First-principles data

AlN (0001) surface, H-covered, reaction B(C2H5)3(g) + H* → B(C2H5)2* + C2H6(g) (exchange with a surface group; the molecule's C atom bonds to the surface group's H atom, and the rest of the molecule stays on the surface) at a surface Al atom, three in four outer atoms covered by H, A = 1.00 nm² by r²SCAN+rVV10 => C-H distance at the transition state (a bond that the reaction forms) 1.40 Å, B-C distance at the transition state (a bond that the reaction breaks) 1.96 Å, Al-H distance at the transition state (a bond that the reaction breaks) 2.37 Å, lower bound on the transition state's imaginary frequency 821 cm-1